First-principles data

Task: estimate the HSE12s result for a neutral Ga vacancy (VGa) (next to 2 N) in orthorhombic Ga4NAs3 in Amm2 (32-atom cell).
Answer: average DOS within approximately ±0.4 eV of the Fermi level 0.241 states/eV per atom

Q: What does BEEF-vdW give for a Ge atom occupying an Al lattice site (GeAl) (next to 2 Ir and 6 Rh) in monoclinic IrRh5Al6 in C2/m (1 in 18)?
A: The average DOS within approximately ±0.4 eV of the Fermi level is 0.397 states/eV per atom.

Task: estimate the PBEsol result for a neutral Ta self-interstitial (Ta_i) in tetragonal Y2TaNbSi2 in P-4m2 (24-atom cell).
Answer: average DOS within approximately ±0.4 eV of the Fermi level 0.647 states/eV per atom

Task: estimate the HSE06 result for monoclinic Zr2HfTaC2N2 in C2/m.
Answer: average DOS within approximately ±0.4 eV of the Fermi level 0.246 states/eV per atom

Task: estimate the HSE06 result for monoclinic CeY3Rh4P4 in C2.
Answer: average DOS within approximately ±0.4 eV of the Fermi level 0.411 states/eV per atom and excess enthalpy over a mechanical mixture of I41md YRhP and I41md CeRhP -1.413 meV per atom

Task: estimate the PBEsol result for a Ru atom occupying a Co lattice site (RuCo) in monoclinic Hf4CoBi2 in C2/c (1 in 4).
Answer: average DOS within approximately ±0.4 eV of the Fermi level 0.757 states/eV per atom

Q: What does r2SCAN+SOC give for Zn substituting for Ga in Ni3Ga2Al in P-3m1 (1 in 12)?
A: The average DOS within approximately ±0.4 eV of the Fermi level is 0.458 states/eV per atom.

Task: estimate the r2SCAN result for a Sb atom occupying a Pd lattice site (SbPd) in CsCl-type PdCu (1 in 16) (remark: doubtful).
Answer: average DOS within approximately ±0.4 eV of the Fermi level 0.469 states/eV per atom

Task: estimate the PBEsol result for a Ga atom occupying a Zn lattice site (GaZn) in monoclinic La3Pd4Zn4 in C2/m (1 in 12).
Answer: average DOS within approximately ±0.4 eV of the Fermi level 0.551 states/eV per atom

Q: What does PBEsol give for an Ag atom occupying an In lattice site (AgIn) in orthorhombic ScPtIn2 in Cmcm (1 in 16)?
A: The average DOS within approximately ±0.4 eV of the Fermi level is 0.400 states/eV per atom.

Q: What does HSEsol give for a neutral Rh vacancy (VRh) in hexagonal Sr3RhN3 in P63/m (28-atom cell)?
A: The average DOS within approximately ±0.4 eV of the Fermi level is 0.500 states/eV per atom.

Task: estimate the r2SCAN result for Bi substituting for V in CV2 in P-3m1 (1 in 18).
Answer: average DOS within approximately ±0.4 eV of the Fermi level 0.514 states/eV per atom

Task: estimate the PBEsol result for a neutral C vacancy (Vac_C) (next to 3 Hf and 3 V) in trigonal Hf5VC2N4 in P3m1 (48-atom cell).
Answer: average DOS within approximately ±0.4 eV of the Fermi level 0.327 states/eV per atom, degree of spin polarisation around EF 0.50 %, total spin magnetic moment of the cell 0.235 μ_B and largest single-site spin moment (m_max) 0.333 μ_B

Q: What does BEEF-vdW give for Nb substituting for V in V4Al5 in I4/mmm (1 in 12)?
A: The average DOS within approximately ±0.4 eV of the Fermi level is 0.728 states/eV per atom.

Task: estimate the LDA result for a neutral O interstitial in Sr2AgGeSi2 in Fmmm (24-atom cell) (remark: doubtful: the average over energy may be far from the value at the Fermi level itself, and can even change the other way).
Answer: average DOS within approximately ±0.4 eV of the Fermi level 0.270 states/eV per atom

Task: estimate the HSE06 result for an Al atom occupying a B lattice site (AlB) in tetragonal La2RhNiB2N2 in P-4m2 (25% Al).
Answer: average DOS within approximately ±0.4 eV of the Fermi level 0.263 states/eV per atom

Task: estimate the PBEsol result for TiO in Fm-3m.
Answer: average DOS within approximately ±0.4 eV of the Fermi level 0.646 states/eV per atom

Q: What does HISS give for famatinite-type Cu3AsSe4?
A: The average DOS within approximately ±0.4 eV of the Fermi level is 0.007 states/eV per atom.

Q: What does HSEsol give for a neutral O vacancy (VO) (next to 4 Sc) in orthorhombic YSc2O4 in Cmcm (42-atom cell)?
A: The average DOS within approximately ±0.4 eV of the Fermi level is 0.151 states/eV per atom.

Task: estimate the HSE06 result for a Pt atom occupying a Rh lattice site (PtRh) in orthorhombic NbRhSi in Pnma (1 in 8).
Answer: average DOS within approximately ±0.4 eV of the Fermi level 0.254 states/eV per atom

Q: What does r2SCAN give for Zn substituting for Ga in Zr2GaSb3 in P-4m2 (1 in 4)?
A: The average DOS within approximately ±0.4 eV of the Fermi level is 0.393 states/eV per atom.

Q: What does r2SCAN give for monoclinic Ru5Rh7 in P2/m?
A: The average DOS within approximately ±0.4 eV of the Fermi level is 1.018 states/eV per atom.

Task: estimate the HSE06 result for hexagonal HfCuGa in P-62m.
Answer: average DOS within approximately ±0.4 eV of the Fermi level 0.224 states/eV per atom

Task: estimate the HSE06 result for a Sb atom occupying a W lattice site (Sb_W) (site 2 of 3) in monoclinic V2W3N5 in Cm (1 in 9) (remark: doubtful: the cell isn't fully relaxed).
Answer: average DOS within approximately ±0.4 eV of the Fermi level 0.139 states/eV per atom